Computed values

Compound	System	Functional	Remark	Defect level (0/-1) above E_V of 4H-SiC [eV]	Energy of the 4H-SiC CBM above the 0/-1 transition level [eV]	0/-1 trap level above the valence band edge of amorphous SiO₂ [eV]	Thermodynamic transition level (0/-1), energy below the conduction band minimum of amorphous SiO₂ [eV]	Defect level (-1/-2) above E_V of 4H-SiC [eV]	Energy of the 4H-SiC CBM above the -1/-2 transition level [eV]
interstitial C near the interface of SiO2 on the polar faces of 4H-SiC	6.1 Å into the 4H-SiC from interface 2, the C face, (000-1), of 4H-SiC against SiO2, bonded to 1 C + 2 Si at charge +2, bonded to 4 Si at charge -2	HSE	one site in one model; a lower state of another sort isn't counted; the defect moves or rebonds away from this site; this method missed its lab check	2.60	0.54	5.04	2.43	2.69	0.44